DFT results

crystal & case & method & remark & result \\
\hline
the reaction Rh(CH2CHCH2)2* → Rh(CH2CHCH2)* + CH2CHCH2* on Rh(211) & - & rev-vdW-DF2 & - & TS Rh···C distance (bond cleavage) 2.19 angstrom; magnitude of the TS imaginary frequency with the slab atoms held fixed 83 cm^-1; q_Bader(ads) at the TS -0.20 e; zero-point energy correction to the forward activation energy -0.03 eV \\
reaction Rh(acac)* + H* → Rh* + Hacac* on Al/Rh-terminated RhAl(110) & Hacac: acetylacetone (enol), acac: acetylacetonate & rev-vdW-DF2 & a much lower path may exist; an earlier saddle may be higher & TS Rh···C distance (bond cleavage) 4.22 angstrom; O-H separation at the saddle point for the nascent bond 1.36 angstrom; magnitude of the TS imaginary frequency with the slab atoms held fixed 866 cm^-1; q_Bader(ads) at the TS -1.58 e; zero-point energy correction to the forward activation energy -0.02 eV \\